Q: What does r2SCAN give for a film, in (010) orientation, of chromic oxide (slab thickness of about 8 Å) (remark: not the ground state)?
A: The ionization potential is 4.43 eV.